Fm-3m NbN(100) on P-31m CdAs2O6(10-10) by r²SCAN+rVV10 → shortest distance across 1.78 Å, interface dipole -3.38 eV
film of orthorhombic InBr(110) on tetragonal ZrO2(100) by r²SCAN+rVV10 with HSE06 band edges → valence offset (film less substrate) 3.10 eV, conduction offset (film less substrate) -1.29 eV
In_Si at the ScSi(010)/Si(001) interface, 1.69×10¹⁴/cm² by r2SCAN (remark: a nearly equal site gives another shift; a lone dopant may differ; an idealized interface; this method failed its lab check) → energy relative to the main interface site (in place of Si, in the interior of Si) 0.95 eV, energy relative to the main interface site (in place of Si, in the seventh atomic layer of Si) 0.77 eV, energy relative to the main interface site (in place of Si, in the third atomic layer of Si) 0.08 eV, energy relative to the main interface site (in place of Si, in the second atomic layer of Si) 0.00 eV, energy relative to the main interface site (in place of Si, in the first atomic layer of Si) 0.46 eV, energy relative to the main interface site (in place of Si, in the third atomic layer of ScSi) 0.76 eV
KTa0.75Nb0.25O3/LaScO3 heterostructure, coherently strained to (001)-oriented KTa0.75Nb0.25O3 by a dielectric-dependent hybrid + spin-orbit coupling (remark: this method failed a lab check: barrier for electrons) → electron barrier from the first layer into the second 2.753 eV
cubic Mo3Si(111)/hexagonal Sc2O2S(0001) interface by r²SCAN+rVV10 (remark: this method failed a lab check: work of separation) → work of separation 2.03 J/m²
Au contact on AlN(000-1) by r2SCAN → interface energy 1.77 J/m²
amorphous Nb0.6Zr0.4O1.67N0.42 on 4H-SiC by r²SCAN with hybrid band edges (remark: a learned potential made the glass; this method failed a lab check: barrier for electrons) → electron barrier -0.638 eV
Sn impurity on the Ga site at the Pt(001)/GaAs(001) interface, 1.56×10¹⁴/cm² by HSE06 (remark: a coarse k-mesh; a lone dopant may differ; an idealized interface; the same calculation in r2SCAN failed its lab check on Si and Ge) → shift of the electron barrier (doped less clean) 0.18 eV
MgRh contact on β-Ga2O3(100) by r²SCAN with HSE06 band edges (remark: this method failed its lab check) → electron barrier 0.04 eV, hole barrier 4.15 eV
trigonal Sb2Te(0001)/orthorhombic Sr3P4(010) interface by r²SCAN+rVV10 → shortest distance across 2.73 Å, interface dipole 1.46 eV
Sb(0001) on top of paratellurite-type TeO2(101) by r²SCAN+rVV10 with HSE06 band edges → electron barrier 1.62 eV
a-Zr0.8B0.2O1.63N0.18/ML MoS2 insulator-semiconductor interface by r2SCAN (remark: a learned potential made the glass; this method failed its lab check) → insulator density 4.774 g/cm³, insulator's optical permittivity 4.433
film of cubic InP(100) on cubic CdSe(100), lattice match 4 by r²SCAN+rVV10 with dielectric-dependent hybrid r²SCAN band edges → valence offset (film less substrate) 0.25 eV
crystalline HfZrC2 on top of a-HfO2, interfacial oxygen 4.5 nm⁻² by r2SCAN (remark: a learned potential made the glass) → work function of the parted electrode 4.651 eV
fcc Al(111)/hexagonal MoSe2(0001) interface by r²SCAN+rVV10 → shortest distance across 3.14 Å, interface dipole -0.35 eV
cubic TiIr3(100)/orthorhombic Ba2PdF6(100) interface by r²SCAN+rVV10 → shortest distance across 1.94 Å, interface dipole 0.33 eV